{"compound": "B2S3", "space_group": "Cmc21", "method": "DFT-PBEsol", "remark": "without LO-TO splitting", "highest-frequency Γ mode without LO–TO splitting [cm^-1]": 717}